Formula & System & Method & Remark & H-Br distance at the transition state (a bond that the reaction forms) [Å] & B-O distance at the transition state (a bond that the reaction forms) [Å] & O-H distance at the transition state (a bond that the reaction breaks) [Å] & B-Br distance at the transition state (a bond that the reaction breaks) [Å] \\
\hline
hydroxylated monoclinic HfO2(-111), with 2.3 terminal OH and 2.3 bridging OH per nm² & reaction O-H* + BBr3 → O-BBr2* + HBr (first ligand exchange), 1.31 nm² cell & r2SCAN+rVV10 & the saddle covers only a later part of the step & 2.06 & 1.32 & 1.01 & 2.77 \\